Simulation summary

| Crystal | Case | Functional | Remark | Electronic adsorption energy ΔE_ads, exothermic negative [eV] |
|---|---|---|---|---|
| EtSH adsorbed on α-cristobalite SiO2(101) with 2.4 OSiMe3 and 2.4 OH per nm² | molecular adsorbate, areal density 0.61 nm⁻² | HSE06-D3//r2SCAN+rVV10 | not checked against measurements; one of several forms of this termination | -0.57 |